Relaxed structures from a DFT study of these cases:
- an N vacancy with added F near the interface of Si3N4 on the polar faces of GaN
- an N vacancy near the interface of Si3N4 on the polar faces of GaN

They can include metastable forms and reference structures, such as a clean host or a free molecule. Learned potentials proposed many of the starting structures, and made any amorphous part.

A periodic cell (Ga75H21N145Si50, charge -1), relaxed in r2SCAN:
291
Lattice="11.4786 0 0 -0.4415 11.4701 0 -0.2932 -0.2245 23.9293" pbc="T T T"
H 7.202 10.321 0.031
N 10.171 1.202 0.478
N -0.021 6.573 0.573
N 9.143 4.376 0.678
N 6.986 1.955 0.81
N 6.117 4.99 0.77
N 2.155 8.828 0.825
N 10.534 9.606 0.783
N 4.327 11.072 0.817
N 1.69 0.404 0.855
N 3.815 2.695 0.877
N 0.73 3.523 0.87
N 3.033 5.753 0.86
N 8.289 7.343 0.93
N 5.251 8.066 0.884
N 7.413 10.394 1.017
Ga 8.738 2.475 1.246
Ga 1.751 7 1.347
Ga 9.232 10.951 1.315
Ga 0.401 1.64 1.387
Ga 5.679 3.169 1.394
Ga 10.911 4.836 1.426
Ga 4.728 6.251 1.409
Ga 10.115 7.818 1.354
Ga 0.834 10.157 1.382
Ga 6.538 0.268 1.475
Ga 3.374 0.879 1.465
Ga 2.555 4.066 1.47
Ga 7.83 5.55 1.457
Ga 6.987 8.605 1.546
Ga 3.905 9.319 1.487
N 8.795 2.498 3.269
N 10.954 4.819 3.345
N 1.681 7.08 3.338
N 10.099 7.839 3.312
N 9.22 10.928 3.295
N 6.536 0.196 3.418
N 3.473 0.94 3.411
N 0.358 1.727 3.353
N 5.65 3.261 3.361
N 2.559 3.998 3.411
N 7.869 5.545 3.377
N 4.804 6.314 3.376
N 3.903 9.356 3.405
N 0.813 10.112 3.356
N 6.996 8.608 3.452
Ga 1.683 0.439 3.988
Ga 10.088 1.231 3.987
Ga 7.011 2.002 3.954
Ga 3.898 2.733 4.018
Ga 0.795 3.502 3.999
Ga 9.201 4.262 3.982
Ga 6.096 5.029 4.009
Ga 3.015 5.803 3.973
Ga -0.06 6.591 4.008
Ga 8.344 7.33 4.007
Ga 5.225 8.079 4.045
Ga 2.117 8.85 4.01
Ga 10.529 9.639 3.968
Ga 7.459 10.421 4
Ga 4.342 11.151 4.049
N 10.099 1.234 5.946
N 7.011 2.004 5.922
N 0.811 3.518 5.949
N 9.215 4.285 5.928
N 6.119 5.045 5.949
N 3.025 5.812 5.935
N 8.346 7.35 5.944
N 10.535 9.652 5.922
N 7.463 10.422 5.948
N 1.693 0.463 5.954
N 3.905 2.753 5.966
N -0.065 6.585 5.954
N 5.232 8.104 5.976
N 2.134 8.877 5.955
N 4.347 11.167 5.987
Ga 6.566 0.222 6.574
Ga 3.452 0.976 6.609
Ga 0.387 1.74 6.617
Ga 8.77 2.504 6.576
Ga 5.674 3.26 6.58
Ga 2.579 4.032 6.591
Ga 10.98 4.792 6.587
Ga 7.887 5.562 6.559
Ga 4.787 6.31 6.584
Ga 1.714 7.089 6.581
Ga 10.105 7.885 6.585
Ga 7.011 8.633 6.559
Ga 3.899 9.38 6.593
Ga 0.815 10.156 6.605
Ga 9.229 10.922 6.591
N 6.563 0.226 8.528
N 8.777 2.523 8.52
N 5.673 3.272 8.526
N 2.587 4.038 8.544
N 10.996 4.799 8.534
N 7.892 5.588 8.495
N 4.8 6.315 8.524
N 1.724 7.099 8.517
N 10.115 7.922 8.528
N 7.016 8.65 8.497
N 3.907 9.38 8.525
N 9.245 10.937 8.541
N 3.46 0.991 8.557
N 0.408 1.751 8.582
N 0.831 10.166 8.563
Ga 9.211 4.321 9.137
Ga -0.055 6.612 9.113
Ga 8.348 7.376 9.113
Ga 5.251 8.109 9.11
Ga 7.471 10.433 9.134
Ga 4.335 11.168 9.147
Ga 10.107 1.257 9.18
Ga 7.008 2.018 9.152
Ga 3.907 2.774 9.209
Ga 0.849 3.536 9.243
Ga 6.137 5.051 9.151
Ga 3.031 5.818 9.184
Ga 2.147 8.876 9.191
Ga 1.722 0.459 9.267
Ga 10.565 9.696 9.263
N -0.076 6.645 11.019
N 8.358 7.414 11.036
N 5.287 8.096 11.038
N 10.097 1.291 11.113
N 7.013 2.03 11.101
N 9.198 4.37 11.064
N 6.154 5.045 11.096
N 3.037 5.832 11.12
N 2.172 8.85 11.126
N 7.482 10.456 11.082
N 4.319 11.138 11.076
N 1.742 0.447 11.229
N 3.914 2.792 11.156
N 0.853 3.562 11.239
N 10.584 9.757 11.273
Ga 6.522 0.227 11.62
Ga 7.03 8.661 11.619
Ga 8.79 2.586 11.71
Ga 5.684 3.277 11.741
Ga 10.967 4.886 11.663
Ga 7.88 5.669 11.73
Ga 4.818 6.325 11.704
Ga 1.667 7.062 11.733
Ga 10.116 7.926 11.732
Ga 3.958 9.333 11.702
Ga 0.392 1.735 11.843
Ga 9.195 11.037 11.827
Ga 3.511 0.989 11.852
Ga 2.635 4.092 11.939
Ga 0.959 10.119 11.995
H 3.754 1.083 13.403
H 0.262 1.511 13.376
N 6.405 0.12 13.482
N 8.896 2.921 13.579
N 10.751 5.195 13.583
N 5.07 6.234 13.588
N 1.365 7.074 13.624
N 10.026 7.855 13.626
N 7.079 8.689 13.595
N 4.073 8.778 13.612
N 8.069 5.877 13.66
N 9.118 -0.105 13.849
N 5.691 3.235 13.813
N 3.013 4.327 13.803
N 1.577 9.771 13.864
H 6.657 3.544 13.986
H -0.058 4.523 14.008
Si 9.105 4.588 14.1
H 4.113 9.669 14.136
Si 8.443 7.531 14.204
Si 7.106 10.489 14.172
Si 4.603 4.758 14.347
Si -0.22 6.828 14.268
Si 5.419 7.746 14.319
Si 2.395 8.263 14.305
H 9.441 10.916 14.41
Si 5.89 1.464 14.504
H 0.552 2.637 14.46
Si 8.901 1.603 14.724
N 0.601 3.415 15.12
Si 2.209 3.977 15.3
Si 1.058 10.524 15.264
N 1.733 0.738 15.533
N 7.359 1.557 15.495
N 10.822 10.609 15.68
N 4.985 0.783 15.817
N 9.225 4.294 15.751
N 2.957 7.783 15.842
N 10.227 1.758 15.86
N 5.713 7.809 15.918
N 8.482 7.959 15.876
N 6.902 10.35 15.858
N 3.35 2.848 15.953
N -0.406 6.776 16.021
Si 10.656 3.413 16.134
N 4.618 5.064 16.073
Si 0.064 0.74 16.286
Si 3.262 1.195 16.261
H 9.118 5.078 16.384
N 1.952 5.324 16.376
Si 6.624 0.314 16.508
Si 6.986 8.698 16.456
Si 3.399 6.3 16.594
Si 3.179 9.381 16.761
N 1.424 9.729 16.796
Si 9.801 7.606 16.908
Si 4.393 3.615 17.065
Si 0.502 5.74 17.176
H 6.501 2.659 17.253
Si -0.153 10.077 17.283
N 11.062 4.176 17.591
N 5.644 2.631 17.807
H 6.708 6.126 17.799
N 2.854 1.242 17.948
N 0.041 0.254 18.009
N 10.369 8.892 17.96
N 9.32 6.424 18.068
N 7.172 8.961 18.132
N 7.112 0.39 18.195
H 2.442 0.394 18.312
N 3.749 6.614 18.279
N 3.34 3.972 18.365
H 8.729 1.959 18.734
N 0.544 6.674 18.662
Si 7.821 6.014 18.759
Si 3.582 8.271 18.765
Si 7.522 10.493 18.887
Si 2.64 2.575 19
Si 9.965 3.837 18.974
Si 5.949 1.376 19.118
N 9.669 2.144 19.076
N 8.225 4.409 19.267
Si 10.505 0.668 19.389
Si 3.772 5.274 19.377
Si 10.483 6.44 19.361
N 9.121 10.684 19.503
Si 6.518 8.309 19.6
Si 10.176 9.249 19.651
N 2.182 8.538 19.793
N 5.034 0.04 19.899
N 1.169 2.827 19.946
N 4.856 8.492 19.883
N 10.772 4.876 20.072
Si 1.5 7.021 20.134
N 5.292 4.72 20.153
N 7.365 6.941 20.202
N 3.682 2.26 20.311
N 2.319 5.502 20.35
N 9.852 7.72 20.313
N 6.792 9.907 20.33
Si 7.005 4.023 20.392
N 6.407 2.399 20.453
N 2.153 0.197 20.553
Si 0.92 4.436 20.616
N 0.003 9.772 20.708
Si 1.756 9.932 20.737
Si 4.951 9.999 20.766
Si 3.772 0.648 20.867
Si 4.886 3.206 20.892
Si 1.142 1.481 21.101
N 11.013 0.859 21.189
H -0.365 10.62 21.161
Si 8.626 7.361 21.448
H 0.148 8.136 21.612
N 0.611 7.227 21.685
N 3.268 9.997 21.714
Si 7.353 10.118 21.945
N 7.29 4.311 22.14
N 8.409 0.284 22.186
N 0.616 4.718 22.334
N 9.445 5.985 22.373
N 8.214 8.724 22.354
N 5.633 10.237 22.418
H 7.596 0.819 22.511
N 4.117 0.947 22.534
Si 9.826 1.218 22.508
N 10.053 2.967 22.546
N 4.514 3.603 22.511
H 5.42 6.121 22.545
N 1.653 2.247 22.577
Si -0.28 6.136 22.692
Si 8.896 4.349 22.819
Si 5.747 4.738 22.948
Si 4.133 10.852 23.006
Si 3.399 2.384 23.083
Si 0.32 3.262 23.081
H 1.917 8.599 23.733
H 10.166 9.362 23.691
H 7.96 7.27 23.846
H 4.992 7.885 23.793

A periodic cell (Ga75H21N145Si50, net moment 1 μB), relaxed in r2SCAN:
291
Lattice="11.4786 0 0 -0.4415 11.4701 0 -0.2932 -0.2245 23.9293" pbc="T T T"
H 7.205 10.316 0.034
N 10.177 1.201 0.478
N -0.016 6.572 0.577
N 9.148 4.374 0.678
N 6.99 1.952 0.807
N 6.122 4.988 0.771
N 2.159 8.827 0.829
N 10.539 9.605 0.787
N 4.332 11.072 0.819
N 1.695 0.403 0.851
N 3.822 2.693 0.879
N 0.736 3.521 0.873
N 3.037 5.751 0.859
N 8.293 7.341 0.932
N 5.255 8.064 0.887
N 7.418 10.392 1.019
Ga 8.74 2.474 1.252
Ga 9.237 10.948 1.321
Ga 0.406 1.637 1.392
Ga 5.686 3.166 1.401
Ga 10.916 4.833 1.432
Ga 4.731 6.249 1.412
Ga 1.757 6.998 1.354
Ga 10.119 7.817 1.36
Ga 0.839 10.156 1.387
Ga 6.545 0.268 1.481
Ga 3.377 0.878 1.471
Ga 2.561 4.065 1.476
Ga 7.835 5.549 1.461
Ga 3.909 9.317 1.491
Ga 6.991 8.603 1.551
N 8.797 2.496 3.272
N 10.957 4.816 3.349
N 1.683 7.078 3.343
N 10.101 7.837 3.316
N 9.222 10.927 3.299
N 6.539 0.194 3.422
N 3.475 0.938 3.415
N 0.36 1.724 3.356
N 5.654 3.258 3.365
N 2.562 3.996 3.415
N 7.872 5.542 3.38
N 4.806 6.311 3.379
N 3.906 9.355 3.408
N 0.815 10.111 3.36
N 6.999 8.606 3.457
Ga 1.685 0.437 3.993
Ga 10.09 1.228 3.99
Ga 7.014 2 3.959
Ga 3.901 2.731 4.021
Ga 0.798 3.499 4.002
Ga 9.202 4.259 3.985
Ga 6.098 5.027 4.012
Ga 3.017 5.8 3.977
Ga -0.058 6.589 4.011
Ga 8.346 7.327 4.01
Ga 5.227 8.077 4.047
Ga 2.119 8.848 4.013
Ga 10.532 9.637 3.971
Ga 7.461 10.418 4.003
Ga 4.345 11.148 4.052
N 7.012 2.001 5.927
N 9.214 4.281 5.932
N 3.025 5.809 5.939
N 8.346 7.346 5.949
N 10.535 9.65 5.926
N 1.693 0.461 5.959
N 10.099 1.232 5.951
N 3.906 2.751 5.97
N 0.811 3.515 5.953
N 6.119 5.042 5.953
N -0.066 6.582 5.957
N 5.233 8.101 5.979
N 2.134 8.875 5.959
N 7.464 10.419 5.952
N 4.347 11.165 5.991
Ga 6.566 0.219 6.575
Ga 3.452 0.974 6.609
Ga 0.386 1.738 6.619
Ga 8.77 2.501 6.579
Ga 5.675 3.257 6.582
Ga 2.579 4.029 6.59
Ga 10.979 4.788 6.587
Ga 7.887 5.559 6.56
Ga 4.787 6.306 6.583
Ga 1.713 7.086 6.58
Ga 10.105 7.883 6.585
Ga 7.012 8.63 6.558
Ga 3.9 9.376 6.591
Ga 0.815 10.156 6.606
Ga 9.229 10.92 6.593
N 6.561 0.222 8.532
N 8.773 2.519 8.527
N 5.672 3.268 8.531
N 2.584 4.035 8.546
N 10.992 4.795 8.538
N 7.89 5.585 8.5
N 4.798 6.309 8.526
N 1.72 7.095 8.519
N 10.113 7.921 8.532
N 7.015 8.646 8.499
N 3.905 9.374 8.527
N 9.242 10.935 8.547
N 3.458 0.989 8.56
N 0.406 1.748 8.59
N 0.83 10.167 8.57
Ga 9.207 4.316 9.137
Ga -0.059 6.608 9.108
Ga 8.346 7.372 9.11
Ga 5.25 8.102 9.103
Ga 7.468 10.428 9.131
Ga 4.333 11.164 9.138
Ga 10.103 1.256 9.181
Ga 7.004 2.012 9.155
Ga 3.905 2.773 9.205
Ga 0.845 3.534 9.241
Ga 6.135 5.046 9.15
Ga 3.029 5.814 9.178
Ga 2.143 8.872 9.181
Ga 1.722 0.461 9.267
Ga 10.562 9.694 9.258
N -0.085 6.641 11.02
N 8.355 7.411 11.038
N 5.285 8.087 11.037
N 10.091 1.29 11.119
N 7.004 2.017 11.111
N 9.189 4.364 11.069
N 6.15 5.038 11.102
N 3.033 5.829 11.119
N 2.164 8.845 11.123
N 7.477 10.447 11.086
N 4.311 11.129 11.072
N 1.747 0.454 11.247
N 3.909 2.792 11.158
N 0.846 3.561 11.242
N 10.583 9.758 11.28
Ga 6.516 0.212 11.618
Ga 7.026 8.653 11.613
Ga 8.778 2.582 11.712
Ga 5.68 3.27 11.745
Ga 10.957 4.883 11.659
Ga 7.875 5.666 11.726
Ga 4.814 6.317 11.701
Ga 1.659 7.054 11.715
Ga 10.111 7.925 11.728
Ga 3.953 9.32 11.678
Ga 3.524 0.992 11.838
Ga 0.383 1.739 11.847
Ga 9.186 11.036 11.82
Ga 2.626 4.091 11.93
Ga 0.957 10.121 11.968
H 3.882 1.115 13.4
H 0.241 1.52 13.381
N 6.353 0.058 13.48
N 8.857 2.924 13.586
N 10.735 5.193 13.584
N 5.06 6.229 13.592
N 1.354 7.077 13.614
N 10.022 7.86 13.627
N 7.063 8.672 13.602
N 4.063 8.76 13.611
N 8.057 5.883 13.662
N 5.651 3.207 13.822
N 2.998 4.333 13.8
N 9.078 -0.1 13.853
N 1.598 9.788 13.864
H 6.624 3.477 14.021
H -0.075 4.522 14.007
Si 9.082 4.589 14.101
H 4.13 9.678 14.073
Si 8.44 7.527 14.204
Si 7.082 10.471 14.175
Si 4.596 4.744 14.34
Si -0.232 6.824 14.263
Si 5.432 7.74 14.311
Si 2.384 8.26 14.27
H 9.403 10.928 14.407
Si 5.78 1.392 14.478
H 0.532 2.653 14.453
Si 8.839 1.608 14.724
N 0.585 3.415 15.132
Si 1.031 10.573 15.216
Si 2.193 3.988 15.29
N 1.7 0.778 15.505
N 7.273 1.541 15.471
N 10.825 10.614 15.682
N 4.895 0.666 15.827
N 9.201 4.303 15.755
N 2.92 7.784 15.842
N 10.18 1.764 15.857
N 3.351 2.868 15.942
N 5.678 7.83 15.923
N 8.476 7.957 15.88
N 6.884 10.342 15.865
N -0.399 6.783 16.019
Si 10.63 3.419 16.134
N 4.626 5.065 16.07
Si 0.029 0.763 16.277
Si 3.211 1.238 16.262
H 9.101 5.092 16.384
N 1.955 5.333 16.374
Si 6.602 0.304 16.512
Si 6.978 8.691 16.462
Si 3.415 6.282 16.595
N 1.488 9.838 16.771
Si 9.81 7.615 16.904
Si 3.094 9.213 16.852
Si 4.396 3.617 17.065
H 6.5 2.654 17.246
Si 0.5 5.739 17.178
Si -0.132 10.115 17.284
N 11.056 4.18 17.587
N 5.631 2.599 17.779
H 6.717 6.136 17.801
N 2.818 1.255 17.94
N 0.043 0.273 17.999
N 10.431 8.897 17.951
N 9.329 6.44 18.068
N 7.177 8.959 18.136
N 7.111 0.386 18.19
H 2.399 0.414 18.31
N 3.767 6.606 18.283
N 3.338 3.974 18.359
H 8.728 1.964 18.747
N 0.555 6.674 18.663
Si 7.831 6.019 18.76
Si 3.608 8.223 18.849
Si 7.53 10.495 18.885
Si 2.637 2.582 19.005
Si 9.968 3.84 18.977
Si 5.95 1.372 19.116
N 9.673 2.147 19.076
N 8.232 4.412 19.259
Si 10.508 0.676 19.399
Si 3.781 5.26 19.386
Si 10.491 6.443 19.362
N 9.137 10.682 19.485
Si 6.549 8.31 19.616
Si 10.196 9.252 19.648
N 2.195 8.528 19.809
N 5.034 0.031 19.887
N 4.884 8.483 19.914
N 1.174 2.828 19.95
N 5.301 4.714 20.143
N 10.78 4.878 20.071
Si 1.497 7.009 20.149
N 7.383 6.938 20.208
N 3.702 2.255 20.291
N 9.863 7.727 20.307
N 6.806 9.914 20.331
N 6.418 2.398 20.441
Si 7.018 4.022 20.394
N 2.326 5.498 20.352
N 2.161 0.199 20.55
Si 0.922 4.433 20.626
N 0.02 9.774 20.704
Si 1.77 9.937 20.752
Si 4.968 10.009 20.779
Si 3.78 0.648 20.865
Si 4.898 3.201 20.892
Si 1.149 1.481 21.108
N 11.02 0.856 21.187
H -0.351 10.621 21.157
Si 8.644 7.363 21.455
H 0.153 8.135 21.618
N 0.614 7.226 21.689
N 3.281 9.999 21.716
Si 7.368 10.126 21.951
N 7.298 4.308 22.137
N 8.417 0.291 22.182
N 0.622 4.718 22.338
N 8.228 8.73 22.349
N 9.454 5.986 22.372
N 5.644 10.247 22.419
H 7.606 0.822 22.516
N 4.127 0.95 22.528
Si 9.833 1.22 22.52
N 10.064 2.967 22.544
N 4.521 3.602 22.505
H 5.429 6.117 22.54
N 1.663 2.248 22.576
Si -0.274 6.134 22.705
Si 8.904 4.348 22.822
Si 5.754 4.735 22.952
Si 4.144 10.858 23.014
Si 3.408 2.384 23.089
Si 0.328 3.261 23.088
H 1.921 8.596 23.738
H 10.171 9.361 23.695
H 7.963 7.264 23.849
H 4.996 7.881 23.796

A periodic cell (Ga75H21N145Si50, charge +2, net moment 1 μB), relaxed in r2SCAN:
291
Lattice="11.4786 0 0 -0.4415 11.4701 0 -0.2932 -0.2245 23.9293" pbc="T T T"
H 7.208 10.308 0.041
N 10.18 1.199 0.481
N -0.014 6.57 0.586
N 9.15 4.373 0.682
N 1.698 0.402 0.847
N 6.992 1.948 0.803
N 6.124 4.984 0.775
N 2.162 8.825 0.837
N 10.543 9.603 0.794
N 4.333 11.074 0.824
N 3.826 2.692 0.884
N 0.741 3.519 0.881
N 3.039 5.749 0.857
N 8.296 7.339 0.939
N 5.257 8.062 0.894
N 7.421 10.388 1.025
Ga 8.738 2.472 1.263
Ga 9.24 10.944 1.331
Ga 0.411 1.633 1.401
Ga 5.692 3.162 1.411
Ga 10.918 4.829 1.444
Ga 4.731 6.249 1.421
Ga 1.763 6.997 1.365
Ga 10.12 7.818 1.372
Ga 0.842 10.156 1.394
Ga 6.551 0.266 1.491
Ga 3.375 0.877 1.482
Ga 2.566 4.067 1.486
Ga 7.837 5.547 1.471
Ga 3.912 9.315 1.499
Ga 6.993 8.599 1.561
N 8.798 2.493 3.277
N 10.102 7.835 3.325
N 9.224 10.925 3.306
N 6.54 0.192 3.429
N 3.475 0.936 3.423
N 0.362 1.722 3.362
N 5.656 3.255 3.371
N 2.564 3.994 3.422
N 10.958 4.813 3.357
N 7.873 5.539 3.387
N 4.807 6.308 3.386
N 1.685 7.075 3.35
N 3.907 9.354 3.415
N 0.817 10.111 3.366
N 7 8.603 3.466
Ga 1.685 0.435 3.999
Ga 10.092 1.226 3.994
Ga 7.015 1.997 3.965
Ga 3.903 2.729 4.025
Ga 0.799 3.496 4.006
Ga 9.203 4.256 3.991
Ga 6.099 5.025 4.016
Ga 3.019 5.798 3.983
Ga -0.056 6.586 4.016
Ga 8.348 7.325 4.016
Ga 2.12 8.847 4.016
Ga 10.534 9.636 3.975
Ga 7.463 10.415 4.008
Ga 5.228 8.074 4.051
Ga 4.346 11.146 4.057
N 7.012 1.998 5.934
N 9.215 4.277 5.939
N 3.024 5.806 5.947
N 10.537 9.648 5.934
N 1.693 0.459 5.968
N 10.099 1.23 5.957
N 3.906 2.749 5.977
N 0.811 3.511 5.96
N 6.12 5.038 5.96
N -0.066 6.578 5.964
N 8.347 7.343 5.956
N 5.232 8.097 5.987
N 2.133 8.873 5.967
N 7.464 10.416 5.96
N 4.346 11.163 6
Ga 6.567 0.217 6.572
Ga 3.451 0.974 6.605
Ga 0.385 1.735 6.618
Ga 8.77 2.498 6.579
Ga 5.675 3.253 6.58
Ga 2.578 4.026 6.588
Ga 10.978 4.785 6.586
Ga 7.888 5.555 6.558
Ga 4.787 6.302 6.58
Ga 1.712 7.083 6.578
Ga 10.106 7.879 6.581
Ga 7.012 8.625 6.555
Ga 3.899 9.372 6.588
Ga 0.816 10.154 6.604
Ga 9.23 10.919 6.59
N 6.56 0.218 8.538
N 8.77 2.514 8.535
N 5.671 3.263 8.537
N 10.99 4.792 8.544
N 7.89 5.579 8.504
N 4.796 6.304 8.532
N 1.717 7.092 8.525
N 10.114 7.918 8.535
N 7.014 8.64 8.506
N 3.904 9.37 8.534
N 3.456 0.99 8.568
N 0.403 1.745 8.6
N 2.581 4.032 8.553
N 0.831 10.168 8.581
N 9.241 10.934 8.552
Ga 9.206 4.31 9.131
Ga 6.137 5.041 9.138
Ga -0.061 6.603 9.103
Ga 8.349 7.366 9.097
Ga 5.249 8.096 9.088
Ga 7.468 10.424 9.116
Ga 4.332 11.162 9.116
Ga 10.1 1.253 9.18
Ga 7.003 2.008 9.152
Ga 3.906 2.776 9.194
Ga 0.841 3.532 9.235
Ga 3.026 5.81 9.167
Ga 2.14 8.868 9.17
Ga 10.559 9.69 9.243
Ga 1.72 0.465 9.259
N -0.086 6.637 11.024
N 8.36 7.403 11.037
N 5.279 8.08 11.04
N 10.087 1.286 11.129
N 6.997 2.005 11.12
N 9.186 4.356 11.072
N 6.15 5.034 11.099
N 3.029 5.824 11.121
N 2.161 8.841 11.131
N 7.476 10.437 11.084
N 4.304 11.126 11.066
N 3.909 2.796 11.169
N 0.841 3.558 11.248
N 1.754 0.463 11.273
N 10.582 9.757 11.283
Ga 6.516 0.199 11.6
Ga 10.95 4.877 11.65
Ga 7.028 8.643 11.572
Ga 3.949 9.319 11.642
Ga 8.77 2.576 11.709
Ga 5.688 3.271 11.747
Ga 7.875 5.657 11.707
Ga 4.811 6.301 11.671
Ga 1.655 7.046 11.702
Ga 10.114 7.923 11.714
Ga 3.541 1 11.781
Ga 9.181 11.029 11.803
Ga 0.372 1.745 11.852
Ga 2.614 4.089 11.919
Ga 0.948 10.125 11.936
H 4.103 1.183 13.414
H 0.219 1.532 13.39
N 6.285 -0.029 13.456
N 8.814 2.921 13.59
N 10.719 5.19 13.585
N 5.053 6.218 13.59
N 1.353 7.08 13.62
N 10.02 7.864 13.628
N 7.037 8.635 13.595
N 4.065 8.758 13.631
N 8.041 5.881 13.656
N 5.627 3.214 13.826
N 2.986 4.331 13.802
N 9.021 -0.115 13.87
N 1.604 9.802 13.869
H -0.092 4.52 14.003
H 4.15 9.7 14.039
H 6.602 3.439 14.059
Si 9.059 4.581 14.096
Si 8.445 7.505 14.176
Si 5.457 7.74 14.202
Si 2.373 8.277 14.238
Si 7.036 10.448 14.152
Si 4.597 4.715 14.323
Si -0.238 6.816 14.256
Si 5.625 1.308 14.403
H 0.498 2.673 14.437
H 9.358 10.927 14.415
Si 8.763 1.602 14.717
N 0.565 3.408 15.148
Si 0.979 10.606 15.175
Si 2.175 3.984 15.282
N 7.176 1.486 15.421
N 1.664 0.793 15.497
N 10.784 10.641 15.658
N 4.804 0.562 15.832
N 10.119 1.778 15.848
N 9.169 4.316 15.756
N 2.92 7.798 15.85
N 6.739 10.275 15.841
N 3.349 2.871 15.936
N 5.681 7.817 15.903
N 8.463 7.93 15.873
N -0.393 6.785 16.017
Si 10.591 3.428 16.132
N 4.646 5.072 16.066
Si -0.015 0.805 16.255
Si 3.169 1.242 16.269
H 9.075 5.111 16.378
N 1.954 5.341 16.369
Si 6.516 0.303 16.503
Si 7.034 8.691 16.487
Si 3.422 6.237 16.608
N 1.438 9.903 16.77
Si 9.818 7.602 16.907
Si 2.75 8.961 17.038
Si 4.399 3.603 17.068
H 6.505 2.652 17.249
Si 0.487 5.726 17.185
Si -0.224 10.176 17.274
N 11.043 4.183 17.581
N 5.62 2.56 17.749
H 6.726 6.147 17.809
N 2.772 1.267 17.936
N 10.421 8.908 17.936
N 0.003 0.307 17.978
N 9.329 6.444 18.071
N 7.185 8.957 18.145
N 7.091 0.37 18.163
H 2.349 0.435 18.322
N 3.334 3.979 18.347
N 3.79 6.601 18.285
N 0.559 6.69 18.655
H 8.709 1.982 18.773
Si 7.836 6.018 18.774
Si 7.528 10.51 18.889
Si 2.627 2.59 19.01
Si 9.964 3.846 18.985
Si 3.636 8.168 18.956
Si 5.942 1.364 19.116
N 9.66 2.158 19.085
N 8.232 4.413 19.258
Si 10.495 0.695 19.42
Si 3.79 5.237 19.403
Si 10.495 6.447 19.368
N 9.138 10.688 19.474
Si 6.585 8.316 19.647
Si 10.195 9.257 19.653
N 2.204 8.512 19.833
N 5.027 0.019 19.873
N 4.917 8.478 19.946
N 1.173 2.83 19.954
N 5.308 4.703 20.131
N 10.789 4.886 20.065
N 7.396 6.935 20.217
Si 1.483 6.994 20.175
N 3.721 2.249 20.262
N 2.327 5.494 20.347
N 9.866 7.732 20.303
N 6.813 9.928 20.334
N 6.426 2.391 20.427
Si 7.031 4.013 20.406
N 2.162 0.202 20.548
Si 0.919 4.426 20.643
N 0.026 9.779 20.689
Si 1.773 9.948 20.773
Si 4.977 10.024 20.798
Si 3.781 0.649 20.863
Si 4.906 3.191 20.895
Si 1.148 1.482 21.119
H -0.346 10.631 21.14
N 11.02 0.854 21.186
Si 8.66 7.362 21.473
H 0.15 8.135 21.627
N 0.608 7.224 21.697
N 3.288 10.002 21.715
Si 7.376 10.14 21.963
N 7.303 4.301 22.137
N 8.418 0.304 22.181
N 0.625 4.719 22.343
N 8.236 8.74 22.338
N 9.46 5.985 22.372
N 5.649 10.259 22.42
H 7.611 0.828 22.539
N 4.131 0.955 22.519
Si 9.834 1.222 22.544
N 10.072 2.969 22.543
N 4.522 3.601 22.498
H 5.436 6.109 22.533
N 1.669 2.252 22.575
Si -0.272 6.131 22.728
Si 8.908 4.343 22.834
Si 5.756 4.732 22.963
Si 4.147 10.867 23.028
Si 3.412 2.385 23.1
Si 0.332 3.262 23.101
H 1.925 8.593 23.746
H 10.177 9.362 23.703
H 4.998 7.876 23.803
H 7.961 7.254 23.857
